Calculations on SiC (space group P63/mmc) with r2SCAN+D3(BJ) yield an electronic density of states near the Fermi level (within about 0.2 eV) of 0.093 states/eV per atom.
Calculations on Fe (space group Fm-3m) with PBEsol (remark: doubtful) yield an electronic density of states near the Fermi level (within about 0.2 eV) of 1.603 states/eV per atom and an average Fermi velocity of 3.780 10⁵ m/s.
Calculations on NiBe3(100) (space group I4/mmm) (9.4 Å thick layer) with PBE yield an electronic density of states near the Fermi level (within about 0.2 eV) of 0.299 states/eV per atom.
With PBEsol, we obtain for an isolated sheet of WMoNbS6 (space group P1) (1 monolayer) an electronic density of states near the Fermi level (within about 0.2 eV) of 0.412 states/eV per atom.
Calculations on the (11-20) surface of TaNbC2 (space group P-6m2) (9.2 Å film) with PBEsol yield an electronic density of states near the Fermi level (within about 0.2 eV) of 0.552 states/eV per atom.
With revPBE, we obtain for WC-type NbN(11-20) (space group P-6m2) (10.3 Å thick layer) an electronic density of states near the Fermi level (within about 0.2 eV) of 0.468 states/eV per atom.
Calculations on Rh3W(0001) (space group P63/mmc) (10.8 Å thick layer) with PBEsol yield an electronic density of states near the Fermi level (within about 0.2 eV) of 1.030 states/eV per atom.
With LDA, we obtain for Ru an electronic density of states near the Fermi level (within about 0.2 eV) of 0.771 states/eV per atom.
With PBEsol, we obtain for CrSi2 (space group I4/mmm) (remark: doubtful) an electronic density of states near the Fermi level (within about 0.2 eV) of 0.104 states/eV per atom.
With PBEsol+D3(BJ), we obtain for GaSb(110) (space group P4/mmm) (8.7 Å thick layer) an electronic density of states near the Fermi level (within about 0.2 eV) of 0.422 states/eV per atom.
Calculations on the (001) surface of FeCo2 (space group I4/mmm) (21.3 Å film) with PBEsol yield an electronic density of states near the Fermi level (within about 0.2 eV) of 1.030 states/eV per atom, a spin polarisation near the Fermi level of -63.25 % and a maximum atom-resolved spin moment of 2.549 Bohr magnetons.
Calculations on In3Lu(111) (space group Pm-3m) (5.2 Å thick layer) with PBEsol (remark: doubtful) yield an electronic density of states near the Fermi level (within about 0.2 eV) of 0.804 states/eV per atom.
Calculations on AlB2-type ScB2(11-20) (7.8 Å thick layer) with LDA yield an electronic density of states near the Fermi level (within about 0.2 eV) of 0.363 states/eV per atom.
Calculations on NiCoSi4(11-20) (space group R-3m) (3.8 Å thick layer) with PBEsol yield an electronic density of states near the Fermi level (within about 0.2 eV) of 0.496 states/eV per atom.
Calculations on TaSiC2(11-20) (space group R3m) (8.0 Å thick layer) with PBEsol yield an electronic density of states near the Fermi level (within about 0.2 eV) of 0.233 states/eV per atom.
Calculations on AlIn2P2Sb(100) (space group I4mm) (3.7 Å thick layer) with r2SCAN (remark: doubtful) yield an electronic density of states near the Fermi level (within about 0.2 eV) of 0.288 states/eV per atom.